DFT results

At the HISS level, interstitial Mo in monoclinic HfO2 (space group P21/c) (net spin 1 μB at charge +3 and 2 μB at charge +2, in a metastable form at charge +2) (remark: a lower electronic state was found; the host also self-traps holes; such values missed their lab check) shows a vertical luminescence energy for valence-band hole capture, initial defect charge +2 of 2.17 eV and an optical ionization energy (vertical) for hole detrapping from charge +3 of 5.19 eV.